Computed values

With HSEsol, we obtain for the (001) surface of MnNi2 (I41/amd) (10.8 Å film) a net spin moment of 1.8 μ_B/atom. With DFT-PBEsol, we obtain for a (101) film of GdCo2B2 (thickness ≈ 10 Å, Pt substituted for the outermost Co) a net spin moment of 1.4 μ_B/atom. Calculations on a (11-20) film of LiCrSe2 (thickness ≈ 7 Å, indexed as {110} in the underlying cubic cell) with DFT-r2SCAN yield a net spin moment of 0.8 μ_B/atom. With DFT-HSE06, we obtain for Ni8Sb(001) surface (I4/mmm, no. 139) (thickness t = 5.4 Å) (remark: doubtful: the cells may be in different spin or electronic states, so their differences needn't come from the stated change) a net spin moment of 0.8 μ_B/atom. Calculations on the (001) surface of FeCo2 (C2/m) (15.8 Å film) with DFT-PBEsol yield a net spin moment of 2.0 μ_B/atom. With DFT (LDA), we obtain for NiGaO3 (R-3, no. 148) a net spin moment of 0.2 μ_B/atom. Calculations on Cs2RhF6 (P-3m1, no. 164) with DFT-HSE06 yield a net spin moment of 0.1 μ_B/atom. Calculations on NbV2S6 (P-31m, no. 162) with HSE06+D3(BJ) yield a net spin moment of 0.3 μ_B/atom. Calculations on IrCoPtAl (P4mm, no. 99) with DFT-HSE06 yield a net spin moment of 0.6 μ_B/atom. With DFT-PBEsol, we obtain for CaCoPdGe2 (I-4m2) a net spin moment of 0.1 μ_B/atom. With HISS, we obtain for HfIrCoAl(110) surface (F-43m, no. 216) (thickness t = 4.3 Å) a net spin moment of 0.2 μ_B/atom. With DFT-PBEsol, we obtain for Li2TlMnBr6(100) surface (P-1, no. 2) (thickness t = 15.6 Å) a net spin moment of 0.4 μ_B/atom. Calculations on Zr4CoAg (P4/mmm, no. 123) with DFT-HSE06 yield a net spin moment of 0.2 μ_B/atom. With PBEsol+SOC, we obtain for Co4Ni(110) surface (I4/m, no. 87) (thickness t = 3.9 Å) a net spin moment of 1.6 μ_B/atom. With DFT-PBEsol, we obtain for ordered MgMnTe0.5Se1.5 (Fmm2, no. 42) (remark: not the ground state) a net spin moment of 1.2 μ_B/atom. With HSE12, we obtain for a (100) film of Sr2NiO3Cl (thickness ≈ 8 Å, V substituted for the outermost Ni) a net spin moment of 0.2 μ_B/atom. With DFT-PBEsol, we obtain for a (11-20) film of Mn2ZnC (around 8 Å in thickness, indices relative to the ordered structure's axes, outermost Mn exchanged for Cu) a net spin moment of 0.4 μ_B/atom. With BLYP, we obtain for Zn2In3MnS8 (R-3m, no. 166) a net spin moment of 0.3 μ_B/atom. With vdW-DF-C09, we obtain for FePtCu2 (I-4m2, no. 119) a net spin moment of 0.8 μ_B/atom. Calculations on CoAlO4 (Cmmm, no. 65) with r²SCAN+rVV10 yield a net spin moment of 0.3 μ_B/atom. Calculations on the (001) surface of Fe3Ni4 (Immm) (8.7 Å film) with DFT-r2SCAN yield a net spin moment of 1.7 μ_B/atom. With r²SCAN+rVV10, we obtain for the (11-20) surface of MnFe2Ni (P3m1) (7.3 Å film) a net spin moment of 2.6 μ_B/atom. Calculations on GdCuGa3 (I4mm, no. 107) with PBEsol+SOC yield a net spin moment of 1.4 μ_B/atom. Calculations on SrAgVTe3 (P21/m) with PBEsol+SOC yield a net spin moment of 0.3 μ_B/atom. Calculations on a (11-20) film of BaMoF6 (around 11 Å in thickness, indices relative to the ordered structure's axes, outermost F exchanged for Cl) with HISS yield a net spin moment of 0.2 μ_B/atom. With DFT-PBEsol, we obtain for VMnRuCo (F-43m, no. 216) a net spin moment of 1.2 μ_B/atom. With rMS-RPBEl, we obtain for Co2CuAl2(110) surface (I4/mmm, no. 139) (thickness t = 8.0 Å) a net spin moment of 0.5 μ_B/atom. With r²SCAN+rVV10, we obtain for a sheet of CrPd2O6 (C2/m) (2 layers) a net spin moment of 0.2 μ_B/atom. With DFT-r2SCAN, we obtain for SrVCoP2(100) surface (I-4m2, no. 119) (thickness t = 3.8 Å) a net spin moment of 0.8 μ_B/atom. Calculations on Cr2Rh3Pt4(001) surface (C2/m, no. 12) (thickness t = 15.3 Å) with DFT-PBEsol (remark: not the ground state) yield a net spin moment of 0.3 μ_B/atom. With v2-sregTM, we obtain for the (11-20) surface of Mn2AsSb (P-6m2) (7.5 Å film) a net spin moment of 1.8 μ_B/atom. Calculations on RuFeIr4(110) surface (Pmmm, no. 47) (thickness t = 4.4 Å) with TASK (remark: doubtful: the cells may be in different spin or electronic states, so their differences needn't come from the stated change) yield a net spin moment of 0.7 μ_B/atom.